{"formula": "tetragonal Ti₅AlPb₂", "sg": "#140", "case": "(101)-oriented surface, slab thickness = 11.6 Å", "xc": "optPBE-vdW", "remark": "doubtful: it includes the strain energy of another functional's geometry", "surface energy per unit area [J/m²]": 1.56}
{"formula": "monoclinic Cu₂HgSiSeSTe₂", "sg": "#8", "xc": "DFT-r2SCAN", "harmonic average of the effective mass of holes over crystal directions [m_0]": 0.269, "Cu₂HgSiS₂Te₂–Cu₂HgSiSe₂Te₂ mixing energy (Fmm2 endmembers as reference) [meV atom⁻¹]": -1.897}
{"formula": "Sr₂CoPtO₆", "case": "(100) film, thickness ~8 Å, S replacing the outermost O atoms", "xc": "DFT-HSE06", "ionization energy [eV]": 6.72}
{"formula": "CaPdAuAg", "sg": "I-4m2", "case": "(100) surface, 8.3 Å film", "xc": "HISS", "electronic density of states near the Fermi level (within about 0.2 eV) [states/eV per atom]": 0.356}